compound & case & functional & remark & ZPE correction to the barrier measured from the separated reactants (free gas and empty glass) [eV] & ΔE$_{ZPE}$ for the reaction (starting from the free gas and the empty glass) [eV] \\
\hline
amorphous SrTiO3 & reaction Ti-O + H2O → Ti-OH + H-O of one molecule with one Ti-O bond, at one 1.76 Å bond picked for a low transition state, with the attacked Ti bonded to 5 O, and the leaving O to 1 Ti and 2 Sr at angles of 96° and 141° to the bond & r2SCAN+rVV10 & a learned potential made the glass; other bonds change too; the attacked bond doesn't fully break & 0.00 & 0.11 \\